Computed values

Task: estimate the HSE06 on r2SCAN geometries result for a Zn atom (bonded to 4 O at 1.91 to 2.14 Å) in amorphous Ga-Zn-O with Ga:Zn = 1:5 (defect-free quenched configuration #3) (remark: such values missed their lab check; a learned potential made the glass).
Answer: quadrupole coupling C_Q of ⁶⁷Zn 44.7 MHz

Q: What does HSE06 on r2SCAN geometries give for a Zn atom (bonded to 4 O at 1.92 to 2.09 Å) in amorphous Ga-Zn-O with Ga:Zn = 2:1 (defect-free quenched configuration #8) (remark: such values missed their lab check; a learned potential made the glass)?
A: The quadrupole coupling C_Q of ⁶⁷Zn is 22.8 MHz.

Task: estimate the LAK on r2SCAN geometries result for a Zn atom (bonded to 4 O; 3.78 Å from the defect) at an O vacancy holding two H (charge +2; as one H on metal and a hydroxyl; the missing O was bonded to 2 In and 2 Zn; nearest metals Zn at 1.9 Å, Zn at 1.9 Å, In at 2.6 Å, In at 2.9 Å and Zn at 3.3 Å) in amorphous In-Zn-O with In:Zn = 1:5 (remark: such values missed their lab check; a learned potential made the glass).
Answer: quadrupole coupling C_Q of ⁶⁷Zn 14.7 MHz

Task: estimate the HSE06 on r2SCAN geometries result for a Zn atom (bonded to 4 O at 1.92 to 2.11 Å) in amorphous Ga-Zn-O with Ga:Zn = 1:2 (defect-free quenched configuration #6) (remark: such values missed their lab check; a learned potential made the glass).
Answer: quadrupole coupling C_Q of ⁶⁷Zn -20.3 MHz

Q: What does LAK on r2SCAN geometries give for a Zn atom (bonded to 4 O; 3.81 Å from the defect) at an O vacancy (charge +2; the missing O was bonded to 2 In and 2 Zn; nearest metals Zn at 2.3 Å, Zn at 2.3 Å, In at 2.7 Å, In at 3.0 Å and Zn at 3.0 Å) in amorphous In-Zn-O with In:Zn = 1:2 (remark: such values missed their lab check; a learned potential made the glass)?
A: The quadrupole coupling C_Q of ⁶⁷Zn is 21.2 MHz.

Q: What does HSE06 on r2SCAN geometries give for a Zn atom (bonded to 4 O at 1.90 to 2.10 Å) in amorphous In-Ga-Zn-O (In:Ga:Zn = 1:3:6) (defect-free quenched configuration #8) (remark: such values missed their lab check; a learned potential made the glass)?
A: The quadrupole coupling C_Q of ⁶⁷Zn is -20.8 MHz.

Task: estimate the HSE06 on r2SCAN geometries result for a Zn atom (bonded to 4 O; 2.92 Å from the defect) at an O vacancy with one H 2.1 Å away (charge -1; as H on metal; the missing O was bonded to 2 In and 2 Zn; the metals nearest to the vacant site are Zn at 1.7 Å, In at 2.0 Å, Zn at 2.3 Å, In at 2.6 Å and Zn at 2.6 Å) in amorphous In-Zn-O with In:Zn = 1:3 (remark: such values missed their lab check; a learned potential made the glass; it may ionize in a larger cell; metals trap two of the electrons, and in HSE06 such forms are almost never as stable as charge +1).
Answer: quadrupole coupling C_Q of ⁶⁷Zn -14.8 MHz

Q: What does r2SCAN meta-GGA give for a Zn atom (bonded to 4 O at 1.93 to 2.01 Å) in InGaZnO₄ quenched into the amorphous state at 3 K ps⁻¹ (defect-free quenched configuration #6) (remark: such values missed their lab check; a learned potential made the glass)?
A: The quadrupole coupling C_Q of ⁶⁷Zn is 12.7 MHz and the field-gradient asymmetry η is 0.57.

Q: What does HSE06 on r2SCAN geometries give for a Zn atom (bonded to 4 O; 3.73 Å from the defect) (the higher in coupling of 2 such) at interstitial H (charge -1; as H on metal; nearest metals Ga at 1.6 Å, In at 1.9 Å, Zn at 2.7 Å, Zn at 3.0 Å and Ga at 3.2 Å) in amorphous In-Ga-Zn oxide (In:Ga:Zn = 2:1:3) (remark: such values missed their lab check; a learned potential made the glass; usually not the lowest form at this charge)?
A: The quadrupole coupling C_Q of ⁶⁷Zn is 24.2 MHz.

Task: estimate the HSE06 on r2SCAN geometries result for a Zn atom (bonded to 4 O; 3.90 Å from the defect) at an O vacancy (charge +2; the missing O was bonded to 2 Ga and 1 Zn; nearest metals Ga at 2.0 Å, Ga at 2.1 Å, Zn at 2.1 Å, Ga at 2.2 Å and Ga at 3.2 Å) in amorphous Ga-Zn oxide (Ga:Zn = 1:1) (remark: such values missed their lab check; a learned potential made the glass; includes a lasting rearrangement of the glass).
Answer: quadrupole coupling C_Q of ⁶⁷Zn 15.4 MHz

Task: estimate the r2SCAN meta-GGA result for a Zn atom (bonded to 4 O; 2.77 Å from the defect) at an O vacancy with one H 2.6 Å away (charge -1; as H on metal; the missing O was bonded to 2 In and 2 Zn; the metals nearest to the vacant site are In at 1.6 Å, In at 1.9 Å, Zn at 2.6 Å, Zn at 2.7 Å and Zn at 2.9 Å) in amorphous In-Ga-Zn-O (In:Ga:Zn = 5:1:6) (remark: such values missed their lab check; a learned potential made the glass; it may ionize in a larger cell; metals trap two of the electrons, and in HSE06 such forms are almost never as stable as charge +1; the sign means little, as η is near 1).
Answer: quadrupole coupling C_Q of ⁶⁷Zn 26.2 MHz and field-gradient asymmetry η 0.98